* hafnium titanium carbide Hf5TiC5 in C2/m: r²SCAN unscreened plasma energy of free electrons 3.36 eV, least unscreened plasma energy over polarisations 3.02 eV, lowest plasmon 21.22 eV, sunlight absorbed by an opaque piece 51 %, daylight through a 10 nm film 27 %, width of hyperbolic range 0.00 eV
* C1 Mo2 Si1 Y1 in Cmcm: r²SCAN unscreened plasma energy of free electrons 3.23 eV, least unscreened plasma energy over polarisations 1.84 eV, lowest plasmon 17.60 eV, sunlight absorbed by an opaque piece 44 %, daylight through a 10 nm film 26 %, width of hyperbolic range 0.05 eV
* Y-Al compound Y2Al in I4/mmm: r²SCAN unscreened plasma energy of free electrons 3.18 eV, least unscreened plasma energy over polarisations 2.40 eV, lowest plasmon 12.50 eV, plasmonic quality −ε1/ε2 at 633 nm 0.15, sunlight absorbed by an opaque piece 43 %, daylight through a 10 nm film 30 %
* barium scandium oxide Ba3Sc2O7 in I4/mmm: r²SCAN unscreened plasma energy of free electrons 1.61 eV, least unscreened plasma energy over polarisations 1.28 eV, lowest plasmon 1.36 eV, width of clear window above plasmon 0.00 eV, sunlight absorbed by an opaque piece 75 %, daylight through a 10 nm film 95 %
* Mg4Rh5Ga in P4/mmm: r²SCAN unscreened plasma energy of free electrons 6.12 eV, least unscreened plasma energy over polarisations 4.98 eV, lowest plasmon 16.15 eV, plasmonic quality −ε1/ε2 at 633 nm 0.34, sunlight absorbed by an opaque piece 35 %, daylight through a 10 nm film 33 %
* tantalum nickel arsenide Ta4NiAs in I422: r²SCAN unscreened plasma energy of free electrons 3.25 eV, least unscreened plasma energy over polarisations 2.56 eV, lowest plasmon 21.47 eV, sunlight absorbed by an opaque piece 44 %, daylight through a 10 nm film 23 %, width of hyperbolic range 0.00 eV
* Hf-Zr-Ru compound Hf2ZrRu3 in P-3m1: r²SCAN unscreened plasma energy of free electrons 4.12 eV, least unscreened plasma energy over polarisations 3.99 eV, lowest plasmon 12.68 eV, sunlight absorbed by an opaque piece 47 %, daylight through a 10 nm film 22 %, width of hyperbolic range 0.00 eV
* Y2Mg3Cu in P63/mmc: r²SCAN unscreened plasma energy of free electrons 3.14 eV, least unscreened plasma energy over polarisations 2.73 eV, lowest plasmon 11.49 eV, plasmonic quality −ε1/ε2 at 633 nm 0.71, sunlight absorbed by an opaque piece 34 %, daylight through a 10 nm film 42 %
* La-Ag-Al compound La3Ag2Al4 in C2/m: r²SCAN unscreened plasma energy of free electrons 2.45 eV, least unscreened plasma energy over polarisations 2.27 eV, lowest plasmon 11.98 eV, plasmonic quality −ε1/ε2 at 633 nm 0.11, sunlight absorbed by an opaque piece 43 %, daylight through a 10 nm film 23 %
* Mn-Rh-Au-Ga compound MnRh4AuGa2 in P4/mmm: r²SCAN unscreened plasma energy of free electrons 4.27 eV, least unscreened plasma energy over polarisations 3.86 eV, sunlight absorbed by an opaque piece 44 %, daylight through a 10 nm film 21 %, width of hyperbolic range 0.00 eV, mean interband ε2 from 800 to 2500 nm 30
* Ni-Hg compound NiHg in Pm-3m: r²SCAN unscreened plasma energy of free electrons 6.09 eV, lowest plasmon 10.13 eV, plasmonic quality −ε1/ε2 at 633 nm 0.18, sunlight absorbed by an opaque piece 41 %, daylight through a 10 nm film 44 %, mean interband ε2 from 800 to 2500 nm 18
* Ta-W-Mn compound Ta5W4Mn in P4/mmm: r²SCAN unscreened plasma energy of free electrons 6.67 eV, least unscreened plasma energy over polarisations 5.69 eV, lowest plasmon 23.90 eV, plasmonic quality −ε1/ε2 at 633 nm 0.07, sunlight absorbed by an opaque piece 36 %, daylight through a 10 nm film 24 %
* CaMgRh in Pnma: r²SCAN unscreened plasma energy of free electrons 3.66 eV, least unscreened plasma energy over polarisations 3.45 eV, lowest plasmon 7.81 eV, plasmonic quality −ε1/ε2 at 633 nm 0.38, sunlight absorbed by an opaque piece 39 %, daylight through a 10 nm film 29 %
* Rh-Ti-Ga compound Rh2TiGa in I4/mmm: r²SCAN unscreened plasma energy of free electrons 4.53 eV, least unscreened plasma energy over polarisations 1.48 eV, lowest plasmon 14.46 eV, sunlight absorbed by an opaque piece 45 %, daylight through a 10 nm film 18 %, width of hyperbolic range 1.00 eV
* Ga-Sn-Bi compound GaSn2Bi in P4/mmm: r2SCAN+rVV10 unscreened plasma energy of free electrons 8.12 eV, least unscreened plasma energy over polarisations 7.69 eV, lowest plasmon 13.29 eV, plasmonic quality −ε1/ε2 at 633 nm 1.2, sunlight absorbed by an opaque piece 16 %, daylight through a 10 nm film 12 %
* La-Pt-In compound LaPt2In7 in I4/mmm: r²SCAN unscreened plasma energy of free electrons 5.11 eV, least unscreened plasma energy over polarisations 4.01 eV, lowest plasmon 12.13 eV, plasmonic quality −ε1/ε2 at 633 nm 0.50, sunlight absorbed by an opaque piece 35 %, daylight through a 10 nm film 25 %